Li4MoO5 (space group C2/c) by r2SCAN+U => formation energy from the elements -2.23 eV atom⁻¹
Be2GeO4 (space group I-4), temperature: 300 by DFT-r2SCAN => c-axis lattice thermal conductivity at 300 K from the Boltzmann transport equation with r2SCAN 51.86 W/mK